DFT results

[r2SCAN] MoN (space group #62), fluorine interstitial, in equilibrium with F₂ at 1 bar, compound phases excluded (remark: not checked against measurements; the defect's cell may have distorted, which slightly raises its energy): log10 of the solubility in F atoms per host atom (100 °C) = -25.3, log10 of the solubility in F atoms per host atom (400 °C) = -16.3, log10 of the solubility in F atoms per host atom (800 °C) = -12.0
[r2SCAN] CoSi₂ (space group #225), fluorine interstitial, in equilibrium with F₂ at 1 bar, compound phases excluded (remark: not checked against measurements; beyond the dilute limit, so only a formal value): log10 of the solubility in F atoms per host atom (100 °C) = 6.5, log10 of the solubility in F atoms per host atom (400 °C) = 2.3, log10 of the solubility in F atoms per host atom (800 °C) = 0.5